Compound  System  Method  Remark  Harmonic wavenumber [cm⁻¹]
(101)-oriented alpha-cristobalite SiO2 with 4.9 Q3 Si-OH surface sites per nm²  band of the Hf-O stretch of O bonded to Hf and Zn (mixed with the Zn-O stretch of O bonded to Hf and Zn; Si-O stretch of OH bonded to Si; one mode per cell) at the reacting site after the step Zn-O-H* + HfCl4 → Zn-O-HfCl3* + HCl (earlier: ZnMe2 binds at O-H and loses Me as CH4, then H2O replaces the grafted group's Me with OH, releasing CH4), in-plane cell area of 1.6 nm²  DFT (PBEsol)  such values missed their lab check in r2SCAN+rVV10; the product may have lower forms  918